crystal	theory	remark	thermochemical onset at 0 K [eV]
gas-phase dissociative ionization e⁻ + GaH(OMe)2 → GaH(OMe)⁺ + OCH3 + 2 e⁻	PBE0-D3(BJ)//ωB97X-D3(BJ)	not checked against measurements	10.75
the gas-phase dissociative ionization e⁻ + VO(OH)2 → V(OH)2⁺ + O + 2 e⁻	ωB97M-V//ωB97X-D3(BJ)	not checked against measurements; unsure, as CCSD(T) disagrees	13.32
electron-impact fragmentation of MoO2Br gas into the cation MoOBr⁺ and the atomic anion O⁻	CCSD(T)//ωB97X-D3(BJ)	not checked against measurements; some of this molecule's thresholds have a large triples correction	13.16
the gas-phase ion-pair formation e⁻ + Mn(MeCp)(CO) → Mn(MeCp)⁻ + CO⁺ + e⁻	PBE0-D3(BJ)//ωB97X-D3(BJ)	not checked against measurements	14.27
electron-impact fragmentation of PBr3 gas into the cation PBr2⁺ and the atomic anion Br⁻	ωB97M-V//ωB97X-D3(BJ)	not checked against measurements	7.67
gas-phase ion-pair formation e⁻ + MgCl(OtBu) → MgCl⁻ + OtBu⁺ (rearranged) + e⁻	PBE0-D3(BJ)//ωB97X-D3(BJ)	not checked against measurements	8.25
gas-phase negative ion formation via e⁻ + FNO2 → FNO + O⁻	r2SCAN-D4//ωB97X-D3(BJ)	not checked against measurements	1.77
the gas-phase dissociative ionization e⁻ + SnH3Me → SnH2Me + H⁺ + 2 e⁻	B2GP-PLYP-D3(BJ)//ωB97X-D3(BJ)	not checked against measurements	16.73